Simulation summary

Q: What does LAK on r2SCAN geometries give for a Ga atom (bonded to 4 O at 1.79 to 1.88 Å) in amorphous InGaZnO$_4$ quenched at 3 K/ps (defect-free, quenched sample 7) (remark: such values missed their lab check; a learned potential made the glass)?
A: The quadrupole coupling C_Q of ⁷¹Ga is -17.7 MHz.